Calculated properties

| Crystal | Space group | Case | Functional | Remark | Ionization potential [eV] |
|---|---|---|---|---|---|
| rhombohedral ordered Mg0.4Cd0.6Se0.6Te0.4(11-20) | R3m | film thickness 8.8 Å | r2SCAN | - | 5.87 |
| orthorhombic BeHgS2 (beryllium mercury sulfide) | Pna21 | (100) surface plane, film thickness 9.6 Å | HSE06 | - | 6.63 |
| tetragonal ordered Mg0.4Zn0.6S0.8Se0.2(100) | I-4m2 | film thickness 7.8 Å | optPBE-vdW | - | 6.15 |
| monoclinic ordered Cs0.5Rb0.5BiS2(100) | C2 | film thickness 11.8 Å | HSE06 | - | 5.42 |
| orthorhombic BrOSc | Pmmn | two-dimensional crystal, number of layers: 3 | LDA | - | 7.42 |
| monoclinic Tl2Cu2ZrS4 (thallium copper zirconium sulfide) | C2/m | (010) surface plane, film thickness 5.6 Å | HSE06 | - | 5.19 |
| rhombohedral HNbS2 | R3m | two-dimensional crystal, number of layers: 4 | HSE06+D3 | doubtful | 6.61 |
| GaAl4AsSb4 | R3m | (11-20) surface, 8.6 Å film | PBEsol+D3(BJ) | - | 4.80 |
| trigonal Li2TiN2 (lithium titanium nitride) | P-3m1 | (11-20) surface plane, film thickness 7.6 Å | r2SCAN | - | 3.79 |
| Mo2S3Se | Pmc21 | sheet, 2 layers | LDA | doubtful | 5.86 |
| La2PbI2 | R-3m | sheet, 1 layer | rVV10 | - | 4.45 |
| trigonal BaAlSnH (barium aluminum tin hydride) | P3m1 | (11-20) surface plane, film thickness 9.1 Å | LDA | - | 4.07 |